Calculated properties

With SCAN+rVV10, we obtain for Ga$_{As}^{0}$ (next to 2 Al, 1 Ga and 1 In) in InGaAlAs$_3$ (No. 5) (simulation box of 36 atoms) (remark: doubtful: the moment doesn't fit the electron count, so bands are partly filled on this k-mesh) a net spin moment of the cell of 0.667 μB and a largest spin moment on one atom of 0.096 μB.
Calculations on a neutral Cd vacancy (site 3 of 3) in Cd3ZnS2Te2 (P3m1) (32-atom cell) with LDA yield a net spin moment of the cell of 0.000 μB and a largest spin moment on one atom of 0.000 μB.
Calculations on Zn$_{Nb}$ in fergusonite LaNbO$_4$ (substituted fraction x = 1/4) with BEEF-vdW yield a net spin moment of the cell of 3 μB and a largest spin moment on one atom of 0.688 μB.
Calculations on v$_{B}^{0}$ in PbB$_2$ZrO$_6$ (No. 148) (simulation box of 30 atoms) with r2SCAN+rVV10 yield a net spin moment of the cell of 1 μB and a largest spin moment on one atom of 0.224 μB.